{"compound": "H interstitial in amorphous In-Sn-O (In:Sn = 9:1)", "system": "q = -1, O–H group with O–In = 2.14, 2.21 Å and H···O = 1.96 Å to the next O", "method": "DFT (r2SCAN)", "remark": "a learned potential made the glass; this method's wavenumbers just missed their lab check", "O-H stretching vibration wavenumber without anharmonic correction [cm⁻¹]": 3587, "O–H bond length [Å]": 0.972, "Bader charge of the hydrogen atom [e]": 0.60}
{"compound": "(0001) face of beta-Si3N4 carrying 6.0 NH2 sites and 6.0 NH sites per nm²", "system": "band of the wag of NH2 bonded to Hf and Si (the 2nd highest in wavenumber of 3 such; one mode per cell) at the reacting site before the step N-H* + N-HfCl3* → (N)2HfCl2* + HCl (earlier: HfCl4 binds at N-H and loses Cl as HCl), 1.5 nm² surface cell", "method": "r²SCAN+rVV10", "remark": "such values missed their lab check in r2SCAN+rVV10", "harmonic frequency ω [cm⁻¹]": 905}